Compound, System, Functional, Remark, Result
the transition state of the gas-phase ligand exchange Ni(Me-amd)2 + AlH3 → NiH(Me-amd) + AlH2(Me-amd), "singlet path, step 1 of 2; Me-amd: N,N'-dimethylacetamidinate", ωB97X-D3(BJ), spin-contaminated, Ni-N bond length (bond that breaks during the reaction) 1.97 Å; MBO of the Ni–N bond that breaks in the reaction 0.68; Al-H bond length (bond that breaks during the reaction) 1.67 Å; MBO of the Al–H bond that breaks in the reaction 0.69; Ni–H separation for the bond created by the reaction 1.82 Å; Ni-H MBO (bond formed on reaction) 0.28
gas-phase ligand exchange Ni(tmeda)Cl2 + SiH3N(CH3)2 → Ni(N(CH3)2)(tmeda)Cl + SiH3Cl, tmeda: tetramethylethylenediamine, ωB97X-D3(BJ), -, newly formed Ni–N bond distance in product 1 1.86 Å; Mayer bond order of the first product's new nickel–nitrogen bond 0.90; net atomic charge of Ni in the first product by Hirshfeld partitioning 0.25 e; distance between the newly bonded Si and Cl atoms in the second product 2.05 Å; Mayer bond order of the second product's new silicon–chlorine bond 1.13; net charge on Si in the second product from Hirshfeld population analysis 0.34 e